Simulation summary

Task: estimate the PBEsol result for Rb$_{2}$ScSbTe$_{4}$ in P2/m.
Answer: volume 34.7 Å³/atom

Q: What does PBEsol give for CuGa$_{4}$MnSe$_{8}$ in R3m?
A: The volume is 21.0 Å³/atom.